First-principles data

Task: estimate the r2SCAN with HSE06 band edges result for a-ZrO$_2$ with a largely disordered NiTl metal gate, interfacial oxygen 4.5 nm⁻² (remark: a learned potential made the glass; doubtful).
Answer: p-type Schottky barrier height 3.215 eV